Simulation summary

[GGA-PBEsol] Ti3InN in C2/m, (010) surface, 8.3 Å film: vacuum work function = 3.86 eV
[MS-PBEl] MgNbPt2 in P4/mmm, (110) surface, 8.1 Å film: vacuum work function = 4.44 eV
[GGA-PBEsol] intermetallic Ag3Ga2, slab model of the (0001) surface, roughly 11 angstroms thick: vacuum work function = 4.05 eV
[GGA-PBEsol] hafnium platinum telluride (Hf6PtTe2) in P-62m, (10-10)-oriented surface, 19.8 Å thin film: vacuum work function = 3.87 eV